Q: What does RPBE give for H diffusion along the Σ5 (001) twist grain boundary in bcc Mo (remark: the same calculation in r2SCAN missed its lab check)?
A: The E(substitutional H) − E(most stable H state there) is 1.41 eV and the relative energy of interstitial H, referenced to the most stable H state there is 0.00 eV.

Task: estimate the PBEsol result for H diffusion along the coincidence interface of Cu(111) with C-terminated 3C-SiC(-1-1-1) (near-coincidence 13:9 cell, rotated through 13.9°, SiC layer under -1.4% and -1.4% in-plane strain) (remark: the same calculation in r2SCAN missed its lab check; an idealized interface).
Answer: E(substitutional H) − E(most stable H state there) 0.00 eV and relative energy of interstitial H, referenced to the most stable H state there 0.20 eV

Q: What does RPBE give for H diffusion along the Mo(110)/Ti(0001) coincidence interface (coincidence lattice with 15:14 surface cells, θ = 0.4°, ε(Ti) = 1.4%, -0.6%) (remark: the same calculation in r2SCAN missed its lab check; an idealized interface; a lower structure of the clean boundary exists)?
A: The E(substitutional H) − E(most stable H state there) is 2.29 eV.

Task: estimate the RPBE result for H migration along the Σ9 (221)[1-10] symmetrical tilt grain boundary in fcc Cu (remark: the same calculation in r2SCAN missed its lab check).
Answer: E(substitutional H) − E(most stable H state there) 0.49 eV and relative energy of interstitial H, referenced to the most stable H state there 0.00 eV

Task: estimate the RPBE result for H diffusion along the (11-23)[1-100] symmetric tilt grain boundary in hcp Ru (remark: the same calculation in r2SCAN missed its lab check).
Answer: E(substitutional H) − E(most stable H state there) 1.25 eV and relative energy of interstitial H, referenced to the most stable H state there 0.00 eV